First-principles data

Crystal; Space group; System; Method; Remark; Result
K3AuSn4; Pmmn; Sb substituting for Sn (site 2 of 2), 1 in 16; rVV10; -; calculated energy gap between occupied and unoccupied states 0.000 eV
MoHfGe; Pnma, #62; -; DFT (r2SCAN); -; formation energy per atom -0.59 eV atom⁻¹
SnAuAg2; Cmcm, #63; -; AM05; doubtful: it includes the strain energy of another functional's geometry; formation energy per atom -0.01 eV atom⁻¹
Au3Sc4Ge; R-3m, #166; (10-10) slab, film thickness 4.1 Å; DFT-PBEsol; -; DOS near EF (about ±0.2 eV) 0.979 states/eV per atom
Ag4NbHf3Ge8; I4mm, #107; -; PET-OMat-S (machine-learned potential); -; "Hill-averaged shear modulus GH 44.49 GPa; Hill Young's modulus EH 116.6 GPa; highest phonon frequency at q = 0 for the cell used in the calculation 206.3 cm⁻¹; mixing energy relative to HfAgGe2 and NbAgGe2 in the P4/nmm structure 5.379 meV per atom; isotropic Poisson ratio (VRH) 0.311; vL (polycrystal) 4.122 km s⁻¹"
HfSnS2Te2; P3m1; -; SCAN+rVV10; -; DOS near EF (about ±0.4 eV) 0.275 states/eV per atom
AlPd5Hf; P4/mmm, #123; point defect Pt_Pd (12-fold site), on 1 of 20 sublattice sites; hybrid DFT (HSE06); -; DOS near EF (about ±0.4 eV) 0.150 states/eV per atom
InPdHf; P-62m, #189; -; DFT-PBEsol; without LO-TO splitting; highest Γ-point phonon frequency 206 cm⁻¹